DFT results

Task: estimate the DFT (r2SCAN) result for Ge(i) diffusion in carbon (#227) (path: the lowest for long-range travel, charge +2) (remark: a rival form or path lies close; this method missed its lab check).
Answer: energy barrier to migration with the cell volume changed hydrostatically by -1.5% 5.183 eV, energy barrier to migration with the cell volume changed hydrostatically by +1.5% 5.234 eV, diffusion barrier with +2% equibiaxial strain applied in the (001) plane (most favourable orientation) 5.549 eV, migration energy at -1% strain under uniaxial stress along [110], most favorable orientation 5.017 eV and migration energy at +1% strain under uniaxial stress along [110], most favorable orientation 4.999 eV